1. Pb2SbAsO4I2 (Amm2): rSCAN (remark: doubtful: the cell and its end members may not have kept one structure) enthalpy of mixing ΔH_mix from the Cmcm end members PbSbO2I and PbAsO2I 5.716 meV atom⁻¹